DFT results

Task: estimate the HSE06 on r²SCAN geometries result for an O atom (bonded to 2 In and 1 Ga; to 1 In, 1 Ga and 1 Zn without the defect; 3.06 Å from the defect) at an O vacancy holding two H (charge +2; as one H on metal and a hydroxyl; the missing O was bonded to 2 In and 1 Zn; nearest metals In at 2.1 Å, Zn at 2.1 Å, In at 2.2 Å, Ga at 2.9 Å and Zn at 3.4 Å) in amorphous InGaZnO4 (cooled at 3 K/ps) (remark: such values missed their lab check; a learned potential made the glass).
Answer: electric quadrupole coupling constant C_Q of the O-17 nucleus 5.89 MHz